First-principles data

Calculations on Cu2ZnCdV2O8 (C2/m) with r2SCAN+D3(BJ)-ATM yield a softest optical mode frequency at q = 0 (negative if unstable) of 46.47 cm^-1.
Calculations on TiAuZnAl (#216) with rev-vdW-DF2 yield a volume of 16 Å^3/atom.